DFT results

r2SCAN+rVV10 run on InGaAl3As5 [Cm], neutral As vacancy (site 4 of 5), 30-atom cell (remark: doubtful: the moment doesn't fit the electron count, so bands are partly filled on this k-mesh) finished: computed largest energy gap near the Fermi level = 0.400 eV, computed E_LUMO − E_HOMO = 0.000 eV
PET-OMAD-S+D3(BJ) (machine-learned potential) run on Al₆P₂As₃Sb [Pm, #6], S incorporated on the P sublattice (site 2 of 2), substituted fraction x = 1/8 finished: energy of substitution = -0.79 eV